DFT results

Compound & Symmetry & System & Method & Remark & Result \\
\hline
a-InGaZnO (In:Ga:Zn = 4:2:3) & - & Ga atom (with a share of the trapped electrons; neighbours O at 1.85, 1.90 and 1.95 Å; nearest metal In at 2.61 Å; 2.29 Å from the defect) at interstitial H (charge -1; as a hydroxyl; nearest metals Zn at 2.3 Å, Ga at 2.3 Å, Zn at 2.6 Å, Zn at 2.7 Å and In at 2.7 Å) & r²SCAN & not checked against measurements; a learned potential made the glass; metals trap two of the electrons, and in HSE06 such forms are almost never as stable as charge +1; without the cell's charged background, about 0.2 eV higher per unit of positive charge; with the core hole its sign may differ & initial-state Ga 1s core-level binding energy shift relative to the Ga average in the defect-free film 0.32 eV; change in the atom's initial-state Ga 1s binding energy on introducing the defect 0.19 eV \\
(100)-oriented freestanding β-Ga₂O₃ (C2/m) film 6 cation layers thick & - & uncapped and unpassivated, modeled in a 2×1 cell, hkl referred to a 12.2 × 3.0 × 5.8 Å unit cell & one-shot HSE06 on r2SCAN+rVV10 orbitals and geometries & this method missed its lab check; the k-mesh can miss a band edge & ionization energy (IE) from the bulk VBM to the mean vacuum level of the two faces 8.17 eV \\
4H-silicon carbide & P6₃mc & Al_Si–Fᵢ, 4H polytype, charge 0, Cs symmetry, local vibrational mode: the 3rd highest of 4, mostly of atoms other than the defect's F and Al, in a phonon gap & r²SCAN & its lab check passed, but had no case like this & ¹²C→¹³C isotope shift of the harmonic frequency for one C atom 2.36 Å from the defect's Al -18.7 cm-1 \\
atomic P adlayer on Co/Si-terminated CoSi₂(110) & - & lateral cell area: 1.21 nm² & RPBE//rev-vdW-DF2 & not checked against measurements & adlayer formation energy per adsorbate at 0.8/nm², with gaseous PH₃ and H₂ as reference states -0.84 eV; adlayer formation energy per adsorbate at 2.5/nm², with gaseous PH₃ and H₂ as reference states -0.74 eV; adlayer formation energy per adsorbate at 4.9/nm², with gaseous PH₃ and H₂ as reference states -0.57 eV; adlayer formation energy per adsorbate at 9.9/nm², with gaseous PH₃ and H₂ as reference states -0.45 eV; adlayer formation energy per adsorbate at 12.4/nm², with gaseous PH₃ and H₂ as reference states -0.33 eV; adlayer formation energy per adsorbate at 14.8/nm², with gaseous PH₃ and H₂ as reference states -0.17 eV \\
Si–N bond cleavage in the silicon nitride cluster model Si(NHSiH₃)₂F-NHSiH₃ by HF with H₃PO₄ in aqueous solution & - & 3 extra explicit H2O, [preassociated etchant] = 1 M, associative mechanism & LC-ωPBE-D3(BJ)/SMD//B3LYP-D4 & this method missed its lab check; ωB97M-V's Si-N barriers are far below those from measured etch rates & effective activation Gibbs energy at 25 °C (maximum rise above the lowest preceding minimum, reactants and off-path minima included) 78.6 kJ/mol; log10 of the pseudo-first-order Eyring rate constant per bond in s⁻¹ at 25 °C and 1 mol/L preassociated etchant -1.0 \\
Mo segregated to the coincidence interface between Ru(0001) and Si-terminated 3C-SiC(111) & - & Γ = 1/0.76 atoms/nm², 4:3 interface supercell, twisted by 30°, SiC lattice strained 1.4% and 1.4% & GGA-PBEsol & not checked against measurements; an idealized interface, with no sites tried inside the SiC & E_seg,min (from a bulk Ru substitutional site, negative if bound) -0.46 eV \\
H-covered Si(001)-2×1 & - & reaction BCl3(g) + H* → BCl2* + HCl(g) (exchange with a surface group; the two bonds swap partners) at a surface Ge atom next to Si, 2.36 nm² cell & r2SCAN+rVV10 & - & transition-state interatomic distance of the B–Ge bond made in the reaction 2.22 Å; transition-state interatomic distance of the Cl–H bond made in the reaction 1.56 Å; transition-state interatomic distance of the Ge–H bond broken in the reaction 1.97 Å; transition-state interatomic distance of the B–Cl bond broken in the reaction 2.33 Å; lower bound on the imaginary frequency of the transition state 651 cm-1 \\
monoclinic HfZrO₄ (HZO) & Pc & N_O, chemically ordered alloy, most stable configuration at every charge state & HSE06 & not checked against measurements & lowest principal elastic dipole moment at charge -1 and EF = Ev (positive sign: defect expands the lattice) 0.1 eV; intermediate principal value of the force dipole tensor (elastic dipole, positive for dilation of the crystal) in the -1 charge state, EF at the valence band top 5.0 eV; largest principal elastic dipole component, q = -1, Fermi level referenced to and set at the VBM (positive sign for lattice dilation) 5.8 eV \\
Si vacancy near the SiO₂/4H-SiC interface, with SiO₂ on both polar faces & - & 3.2 Å into the 4H-SiC from its (0001) silicon-face interface with SiO₂ (interface 1) & r²SCAN & one site in one model; shallow levels aren't counted; the defect moves or rebonds away from this site & favored charge state with the Fermi energy at the 4H-SiC VBM 2 e; stable charge state for EF at the 4H-SiC conduction band minimum -3 e \\
GaN (gallium nitride) & - & Mn_Ga–V_Ga, total magnetic moment 3 μB for q = -2 and 4 μB for q = -3 & HISS & a lower electronic state was found; such values missed their lab check & classical (Franck-Condon) emission energy for radiative electron capture at charge -2 1.01 eV; vertical excitation energy from the defect level to the CBM, initial charge state -3 2.35 eV; Eem for hole capture at q = -3 (vertical, if radiative) 1.70 eV; E_abs for hole photoemission to the valence band from q = -2 (vertical) 3.05 eV \\
La3Sn4 & Cmcm & r2SCAN structure, axes a < b < c & GGA-PBEsol & - & ρ₀λ product along a (constant mean free path approximation) 33.2 ×10⁻¹⁶ Ω m²; ρ₀λ product along b (constant mean free path approximation) 54.0 ×10⁻¹⁶ Ω m²; resistivity–mean free path product for transport along c, constant-λ approximation 30.4 ×10⁻¹⁶ Ω m²; ρ0λ from the directionally averaged conductivity in the constant-mean-free-path approximation 36.8 ×10⁻¹⁶ Ω m² \\
gas-phase reaction TaCl5(PH3) → TaCl5 + PH3 & - & - & r2SCAN-D4//PBE0-D3(BJ) & not checked against measurements & bond dissociation enthalpy at 298 K 58.0 kJ/mol \\
Al at the Σ11 (332)[11̄0] symmetric tilt grain boundary of fcc Cu & - & 1.20 nm² per solute atom & RPBE & only its sign in r2SCAN was checked against measurements & ΔW_sep per solute atom (Rice-Wang), as-cleaved solute site, negative for embrittlement 0.06 eV \\
rhombohedral ZnInGaO₄ (indium gallium zinc oxide) & R3m & Zr_In & r²SCAN & - & Bader charge on Zr for defect charge state q = +1 2.70 e \\
bare Ru(0001) & - & reaction HfCl4 → HfCl3* + Cl* at a full inhibitor layer of diethyl sulfide (bound by Et2S → C2H5S* + C2H5*; 2.5 per nm²), less one molecule per cell,, 1.57 nm² cell & r2SCAN+rVV10 & not checked against measurements; an unconfirmed saddle & saddle-point energy relative to the isolated reactants -2.67 eV; activation energy Ea referenced to the adsorbed state 0.24 eV; ΔETS, inhibited minus uninhibited surface, each at its best site 0.15 eV \\
hydrolytic Si–O bond scission of Si(OH)F₂-OH by H₃O⁺ in aqueous acid & - & 3 additional explicit water molecules, 1 M etchant, associative mechanism & DLPNO-CCSD(T)/CBS//B3LYP-D4 plus ωB97M-V/SMD solvation & this method missed its lab check; the change with temperature is unreliable; probably too high, as the hydronium must stay beside the bond & log10 of the reaction rate per bond in 1/s from the Eyring equation at 80 °C with 1 M etchant 1.8; log10 of the reaction rate per bond in 1/s from the Eyring equation at 160 °C with 1 M etchant 2.0 \\